Within GW (G0W0 from r2SCAN), monoclinic CdHg3Mg4S2Se6 [Cm] (+2% axial strain along [010] at fixed cross-section) is found to have a calculated VBM–CBM gap of 1.0 eV.
Y5HfN6 [C2/m] was studied in HSE06, where its ΔHf equals -1.9 eV/atom.
Within HSE06, tetragonal Pb2SnSTe2 [I4/mmm] is found to have a calculated VBM–CBM gap of 0.6 eV.
rhombohedral Hg7S2Te5 [R3m] was studied in Stillinger-Weber (force field), where its G_Hill equals 16.02 GPa, its Hill Young's modulus EH equals 43.25 GPa, its C11 equals 71.63 GPa, its C12 equals 38.04 GPa, its C13 equals 34.69 GPa and its C33 equals 74.47 GPa.